Compound	Space group	System	Theory	Midgap formation energy [eV]
Ca$_3$AsCl$_3$	Pm$\bar{3}$m	arsenic self-interstitial, growth conditions most conducive to defect formation	r2SCAN+rVV10 with HSE06 band edges	2.20